Calculated properties

When a Si atom (in C6H15O3Si; bonded to H and 3 O) of reacted Si(OEt)4 (split into C6H15O3Si (on Si) and C2H5O (on Si)) on clean Si(100)-p(2×2) surface with asymmetric dimers (coverage 0.85 × 10¹⁴ cm⁻²) is calculated with PBEsol ΔSCF on r2SCAN+rVV10 geometries (remark: its lab check passed, but had no case like this; other products may be lower), the Si 2p3/2 core-level binding energy (CLBE, from the surface's pre-adsorption vacuum level, aligned to one measured peak) is 107.91 eV and the binding energy offset of the silicon 2p3/2 photoemission peak from the substrate's own peak is 3.57 eV.